[DFT (PBE)] orthorhombic MnAlSi (manganese aluminum silicide) (space group F222, No. 22): net magnetization = 0.00 μB/atom
[r²SCAN+rVV10] orthorhombic RbAgUSe3 (rubidium silver uranium selenide) (space group Cmcm, No. 63): volumetric mass density = 6.50 g/cc, cohesive energy (E_coh) = 4.30 eV/atom
[PBE+U] orthorhombic MnVO3 (manganese vanadium oxide) (space group Cmcm, No. 63): net magnetization = 1.20 μB/atom
[r2SCAN meta-GGA] monoclinic Ba2BiF (barium bismuth fluoride) (space group C2/c, No. 15): mean atomic volume = 35.6 Å^3/atom